{"formula": "ordered PbS₀.₈Se₀.₂", "sg": "C2/m", "case": "neutral interstitial Cu, vs. pure elements, 30 atoms/cell", "xc": "PBE", "remark": "doubtful: it includes the strain energy of another functional's geometry", "defect formation energy [eV]": 1.57}
{"formula": "C₂HfNb", "sg": "R-3m", "case": "neutral interstitial O, vs. pure elements, 28 atoms/cell", "xc": "r2SCAN", "defect formation energy [eV]": 1.07}